First-principles data

Compound & Space group & Case & Method & Remark & Surface energy per unit area [J m⁻²] \\
\hline
Li4AgCuSb2 & R3m & (11-20) surface, 4.6 Å film & vdW-DF-C09 & doubtful: it includes the strain energy of another functional's geometry & 0.8 \\
CuPt-ordered In0.5Ga0.5Sb & - & (11-20) surface, t_film = 8.9 Å & MS2 & doubtful: it includes the strain energy of another functional's geometry & 0.5 \\
Heusler SnAg2Li & - & (110) surface, t_film = 4.6 Å & PBE & doubtful: it includes the strain energy of another functional's geometry & 0.6 \\
PdTiSi2 & Pmn21 & (100) surface, t_film = 3.9 Å & PBE & doubtful: it includes the strain energy of another functional's geometry & 1.2 \\
Mo2Ta & Fmmm & (100) surface, t_film = 7.9 Å & RPBE & doubtful: it includes the strain energy of another functional's geometry & 3.1 \\
PtRh & P4/mmm & (101) surface, t_film = 15.8 Å & MACE-MPA-0 (machine-learned potential) & - & 1.8 \\
ferroselite (FeSe2) & - & (010) surface, t_film = 8.7 Å & PBE & doubtful & 0.9 \\
ordered PbS0.5Se0.5 & R-3m & (11-20) surface, t_film = 6.4 Å & PET-OMat-S (machine-learned potential) & - & 0.5 \\
SnPb4Se4Te & R3m & (11-20) surface, t_film = 4.3 Å & WC & doubtful: it includes the strain energy of another functional's geometry & 0.3 \\
MoW2 & P-3m1 & (10-10) surface, t_film = 3.9 Å & PBEsol & - & 3.7 \\
Sn8CuAu & C222 & (100) surface, t_film = 6.4 Å & r2SCAN & doubtful: it includes the strain energy of another functional's geometry & 0.4 \\
ferrotapiolite (Ta2FeO6) & - & (100) surface, t_film = 7.2 Å & AM05 & doubtful: it includes the strain energy of another functional's geometry & 1.1 \\